| Formula | Space group | System | Theory | Remark | Principal ¹⁷⁷Hf hyperfine value (smallest in size) [MHz] | Principal ¹⁷⁷Hf hyperfine value (middle in size) [MHz] | Principal ¹⁷⁷Hf hyperfine value (largest in size) [MHz] |
|---|---|---|---|---|---|---|---|
| HfO2 | Pca21 | Sc on Hf's site next to Ta on Hf's site, charge +1, spin 1/2, about C1 symmetry, nucleus: Hf with 7 O at 2.01 to 2.24 Å, 2.24 Å from the atom with the most spin | HSE | the electron may be partly the host's own; the isotropic part lacks core polarization | -14.1 | -15.2 | -16.8 |